[r²SCAN with semicore states] amorphous In-Ga oxide (In:Ga = 1:5), O atom (bonded to 3 Ga at 1.84 to 1.95 Å) (the lower in coupling of 2 such), defect-free, quenched sample 7 (remark: such values missed their lab check; a learned potential made the glass): ¹⁷O quadrupolar coupling constant C_Q = 5.16 MHz
[LAK on r²SCAN geometries] amorphous In-Ga-Zn oxide (In:Ga:Zn = 1:1:4), O atom (bonded to 1 Ga and 2 Zn at 1.82 to 1.98 Å), defect-free, quenched sample 6 (remark: such values missed their lab check; a learned potential made the glass): ¹⁷O quadrupolar coupling constant C_Q = 4.41 MHz